Calculations on FeCp2 adsorbed on α-cristobalite SiO2(101) with 4.9 single silanols per nm² (0.61 intact molecules per nm²) with rev-vdW-DF2//r2SCAN+rVV10 (remark: the same calculation in r2SCAN+rVV10 missed its lab check) yield an energy of adsorption, negative when adsorption is favorable of -0.55 eV.